Calculated properties

When InTe [Fm-3m] is calculated with r2SCAN+rVV10, the smallest principal plasma frequency ħω_p is 6.80 eV, the solar absorptance of a flat surface is 38 %, the −ε$_1$/ε$_2$ at 633 nm is 0.00, the reflectance at 633 nm is 29 %, the light transmittance τ$_v$ of a layer of thickness 10 nm under daylight illumination is 29 % and the 633 nm reflectivity contrast between light polarizations is 0 points.
When Sr$_2$InN [Cmcm, orthorhombic] (wavelength: 1064, thickness: 10) is calculated with GGA-PBEsol, the smallest principal plasma frequency ħω_p is 0.87 eV, the middle principal plasma frequency normalised by the highest is 0.65, the reflectance at 1064 nm is 53 %, the −ε$_1$/ε$_2$ at 1064 nm is 0.00, the lightness L* is 73 and the a* value is -6.